DFT results

LAK gives CoPdNi4Si12 (Cmmm) (remark: doubtful: it includes the strain energy of another functional's geometry) a heat of formation of -0.15 eV/atom.